r2SCAN meta-GGA gives Sr<sub>3</sub>BN<sub>3</sub> [P4/mmm] a V/N of 18 A^3/atom.